DFT results

1. Hf3TiNi4Ge4 (P-43m), elements: Hf and Ti: r²SCAN lowest E_f(Hf_Ti + Ti_Hf) -0.04 eV